With HSE06, we obtain for triclinic Zn2CuP2O8 (space group P-1, #2) ((100) in-plane biaxial strain of -2.4%) a cell volume per atom of 11 Å3/atom. With PBEsol, we obtain for ReNi5Al (space group P4/mmm) an elastic-constant Debye temperature TD of 370.7 K. Calculations on tetragonal InCoMn2N (space group P4/mmm, #123) ((001) in-plane biaxial strain of +2%) with PBEsol yield an εzz (z normal to the (001) plane) of -1.784 %. Calculations on orthorhombic cadmium aluminate (space group Imma, #74) ((001) in-plane biaxial strain of +4.5%) with HSE06 yield a conduction-band effective mass of 0.31 m_e. With rVV10, we obtain for monoclinic Pt3Cu3Co2 (space group Pm, #6) a magnetization M of 0.5 Bohr magnetons per atom. With PBEsol, we obtain for hexagonal GaCoNb (space group P-62m, #189) a density of 8.906 g/cc, a mean NN distance of 2.484 angstrom, a unit-cell parameter a of 6.641 angstrom, a unit-cell parameter c of 3.245 angstrom and an average Ga-site bond length (12 nearest neighbors) of 2.727 angstrom. With HSE06, we obtain for tetragonal Cr4Mo2NbZrC4 (space group I4mm, #107) a calculated band gap of 0.0 eV. With PBEsol, we obtain for GaBiSe2 (space group R-3m) a cell volume per atom of 25 Å3/atom.